Calculated properties

According to B2GP-PLYP-D3(BJ)//ωB97X-D3(BJ), the dissociative attachment of a free electron to CF$_{2}$ClI (gas phase, products CF$_{2}$I⁻ and Cl) (remark: not checked against measurements) has a thermochemical threshold at 0 K of 0.89 eV.

At the ωB97M-V//ωB97X-D3(BJ) level, the gas-phase dissociative ionization e⁻ + Se(tBu)Cl → Se(tBu)⁺ + Cl + 2 e⁻ (remark: not checked against measurements) shows a thermochemical threshold at 0 K of 11.14 eV.

At the ωB97M-V//ωB97X-D3(BJ) level, the gas-phase dissociative electron attachment e⁻ + Ti(OiPr)3 → Ti(OiPr)2⁻ + OiPr (remark: not checked against measurements) shows a thermochemical threshold at 0 K of 4.02 eV.

According to CCSD(T)//ωB97X-D3(BJ), the gas-phase DEA channel LaCl$_{2}$(NCO) + e⁻ → LaCl$_{2}$ + NCO⁻ (remark: not checked against measurements) has a thermochemical threshold at 0 K of 1.69 eV.

According to B2GP-PLYP-D3(BJ)//ωB97X-D3(BJ), the gas-phase dissociative electron attachment e⁻ + BiMe3 → BiMe2 + CH3⁻ (remark: not checked against measurements) has a thermochemical threshold at 0 K of 2.16 eV.

According to PBE0-D3(BJ)//ωB97X-D3(BJ), the gas-phase dissociative electron attachment e⁻ + GeMe3(StBu) → GeMe2(StBu)⁻ + CH3 (remark: not checked against measurements) has a thermochemical threshold at 0 K of 1.49 eV.

According to r²SCAN-D4//ωB97X-D3(BJ), the gas-phase ion-pair formation e⁻ + MoCl(CO) → Mo(CO)⁺ + Cl⁻ + e⁻ (remark: not checked against measurements) has a thermochemical threshold at 0 K of 7.87 eV.

According to ωB97M-V//ωB97X-D3(BJ), the gas-phase dissociative electron attachment e⁻ + Ta(vinyl)Cl4 → Ta(vinyl)Cl3⁻ (rearranged) + Cl (remark: not checked against measurements) has a thermochemical threshold at 0 K of 1.49 eV.